First-principles data

SiO2 on strained Si0.5Ge0.5(001), lattice-matched in-plane to Si, Si dangling bond (backed by two Si and one Ge, a centre of the Pb family) near the interface, 0.9 Å into the Si0.5Ge0.5 from interface 1, total charge +1, reaction: Si-H + H on an anion → bare Si + H2 by HSE (remark: one path at one site in one model; this method missed its lab check) => saddle-point energy referenced to the lone neutral dangling bond, a free H2 molecule and a hole at the Si0.5Ge0.5 VBM 0.63 eV, FS energy vs. bare neutral DB, H2(g) and a hole at the Si0.5Ge0.5 VB edge 0.43 eV